At the optB88-vdW//rev-vdW-DF2 level, the reaction Ru(acac)3* → Ru(acac)2* + acac* on Ru(10-11) (acac: acetylacetonate) (remark: the same calculation in rev-vdW-DF2 missed its lab check; close to its periodic image, so may depend on the cell's size) shows an E_a from the adsorbed reactant of 0.43 eV.

At the RPBE//rev-vdW-DF2 level, the elementary step MoH(CO)3* + * → Mo(CO)3* + H* on Mo(110) shows an E_a from the adsorbed reactant of 0.28 eV.

At the r2SCAN+rVV10//rev-vdW-DF2 level, the dissociation step *RhH(CO) → *RhH + *CO on the (111) facet of Rh (remark: the same calculation in rev-vdW-DF2 missed its lab check; the slab's lower magnetic state isn't used) shows an E_a from the adsorbed reactant of 0.36 eV.

At the rev-vdW-DF2 level, the dissociation step *IrO(CH2CHCH2) → *IrO + *CH2CHCH2 on the (111) facet of Ir (remark: this method missed its lab check) shows an E_a from the adsorbed reactant of 0.41 eV.

According to optB88-vdW//rev-vdW-DF2, CH3CH2CH2CH3_ads → CH3CH2CH2CH2_ads + H_ads on aluminum-terminated RuAl(100) (remark: the same calculation in rev-vdW-DF2 missed its lab check) has an E_a from the adsorbed reactant of 1.54 eV and a TS energy vs. gas-phase reactant of 1.08 eV.

According to optB88-vdW//rev-vdW-DF2, the reaction NiCp(NO)* → Ni(cyclo[CCHCHCHCH])(NO)* + H* on Ni-terminated δ-Ni2Si(100) (axes b < a < c) (remark: the same calculation in rev-vdW-DF2 missed its lab check) has an E_a from the adsorbed reactant of 1.21 eV and a TS energy vs. gas-phase reactant of -1.66 eV.

At the RPBE//rev-vdW-DF2 level, AlCl2I(ads) → AlClI(ads) + Cl(ads) on IrAl(110) with mixed Al/Ir termination (remark: the saddle has no imaginary mode on a rigid slab; the saddle is mainly another motion than the bond's breaking) shows an E_a from the adsorbed reactant of 0.49 eV and a TS energy vs. gas-phase reactant of -1.08 eV.

At the optB88-vdW//rev-vdW-DF2 level, the dissociation of CH3C(CH3)NH* into CH3C(CH3)N* and H* on N-terminated ε-TaN(10-11) (remark: the same calculation in rev-vdW-DF2 missed its lab check) shows an E_a from the adsorbed reactant of 1.43 eV and a TS energy vs. gas-phase reactant of -1.58 eV.

At the rev-vdW-DF2 level, the decomposition of surface-bound Mo(PF3)6 to surface-bound Mo(PF3)5 and PF3 on silicon-terminated tetragonal MoSi2(112) (remark: this method missed its lab check) shows an E_a from the adsorbed reactant of 1.35 eV and a TS energy vs. gas-phase reactant of 0.83 eV.

At the r2SCAN+rVV10//rev-vdW-DF2 level, the surface reaction SiIOC(CH3)(CHC(CH3)(O))(ads) → acac(ads) + SiI(ads) on NiSi2(111) with Si termination (acac: acetylacetonate) (remark: the same calculation in rev-vdW-DF2 missed its lab check) shows an E_a from the adsorbed reactant of 1.35 eV.

At the rev-vdW-DF2 level, the surface reaction Ti(NH2)Br2(ads) → Ti(HBr)(NH)Br(ads) on TiN(100) with N/Ti termination (remark: this method missed its lab check; probably too high; only an estimate, as no saddle converged) shows an E_a from the adsorbed reactant of 2.89 eV.

According to RPBE//rev-vdW-DF2, splitting of Ni(CO)3* into Ni(CO)2* + CO* on the mixed aluminum/nickel-terminated NiAl(110) surface has an E_a from the adsorbed reactant of 0.29 eV.